Calculated properties

| compound | case | theory | remark | result |
|---|---|---|---|---|
| reaction Rh(acac)(cod)* → Rh(CH3C(O)CHC(CH2)O)(cod)* + H* on Rh(211) precovered with 11.2 H per nm² | 1.78 nm² cell, acac: acetylacetonate, cod: 1,5-cyclooctadiene | optB88-vdW//rev-vdW-DF2 | the same calculation in rev-vdW-DF2 missed its lab check on clean surfaces' barriers | forward activation barrier from the adsorbed reactant 0.42 eV |
| the reaction Ir(cod)(Cp)* → Ir(cod)* + (Cp)* on Ir(100) | cod: 1,5-cyclooctadiene | rev-vdW-DF2 | this method missed its lab check; DFT didn't follow the whole path | forward activation barrier from the adsorbed reactant 0.22 eV; transition-state energy referenced to the vapor-phase reactant -1.56 eV |